First-principles data

## hexagonal SiC (4H, P6₃mc) with 1.3×10²¹ V atoms/cm³ occupying 2.78% of the Si positions, dopants: neutral and periodic, site: quasi-cubic, neighbors: 4 C, lattice: undoped r2SCAN, site symmetry: m, SOC: off
HSE06 on r2SCAN geometries results
remark: not checked against measurements; another form is close in energy, and other methods may prefer it
theoretical mean energy of the third-lowest majority-spin impurity band in the gap above the valence band edge: 3.11 eV
theoretical bottom of the third-lowest majority-spin impurity band in the gap (above the valence band edge): 2.93 eV
theoretical top of the third-lowest majority-spin impurity band in the gap (above the valence band edge): 3.52 eV
occupation of the third-lowest majority-spin in-gap impurity band: 0.0 %
share on V of the third-lowest majority-spin impurity band in the gap: 62 %
share on V's neighbors of the third-lowest majority-spin impurity band in the gap: 7 %